Simulation summary

gaseous InH(NEt2)⁻, singlet, anion of: (diethylamido)hydridoindium; ωB97X-D3(BJ); ZPE 3.859 eV
Bi adatom defect on a suspended 1T-ZrS2 monolayer; rev-vdW-DF2 (remark: such values missed their lab check); transition level ε(+/2+) measured from the VBM 0.63 eV; transition level ε(+/2+) measured down from the CBM 0.51 eV; (+2/+1) charge transition level relative to the vacuum level -5.97 eV; transition level ε(0/+) measured from the VBM 0.71 eV; transition level ε(0/+) measured down from the CBM 0.43 eV; (+1/0) charge transition level relative to the vacuum level -5.89 eV
interstitial Ba in organosilicate glass (SiCOH) with a CH3/Si ratio of 2/3, charge state 0, averaged over the lowest-energy site in each cell; PBEsol on r2SCAN geometries (remark: not checked against measurements; the glass is a bond-switching model); formation energy with μ_Ba = E(bulk Ba) -0.03 eV; solution energy relative to an isolated Ba atom -2.15 eV
hydroxylated anatase TiO2(001) surface with a terminal OH density of 4.7 nm⁻², reaction OH* + EtSH → SEt* + H2O (surface group's replacement), slab model with a 1.28 nm² lateral cell; r2SCAN+rVV10; difference in zero-point energy between the transition state and the adsorbed state -0.08 eV; ΔZPE of the transition state relative to the separated reactants -0.02 eV; zero-point vibrational energy (ZPVE) correction to the adsorption energy of the reactant before it reacts 0.06 eV; ΔZPE of reaction (separated reactants → separated products) 0.02 eV
the Σ3 (112)[1-10] symmetric tilt grain boundary (coherent twin) in bcc Nb; r2SCAN; minimum Nb–Nb separation 2.80 Å
SiMe3(NMe2) adsorbed on bare monoclinic HfO2(-111), molecularly adsorbed at 0.76 per nm²; HSE06-D3//r2SCAN+rVV10 (remark: not checked against measurements); E_ad (negative values indicate attraction to the surface) -1.51 eV
one Ag atom on free-standing monolayer 1T-PtS2 with one S vacancy in the upper face; RPBE on r2SCAN+rVV10 geometries (remark: not checked against measurements); out-of-plane diffusion barrier across the sheet from the top side, from the landing site 2.75 eV; out-of-plane diffusion barrier across the sheet from the bottom side, from the landing site 2.15 eV
Pt(111) (clean surface), tricarbonyl(trimethylenemethane)ruthenium adsorbed on a full inhibitor layer of (dimethylamino)trimethylsilane (bound by SiMe3(NMe2) → SiC5H14N* + ½ H2; 1.8 per nm²), 1.67 nm² of surface per supercell; rev-vdW-DF2//r2SCAN+rVV10 (remark: not checked against measurements; it binds more strongly between the inhibitors); ΔE_ads for the molecularly adsorbed state (negative = stable) -0.43 eV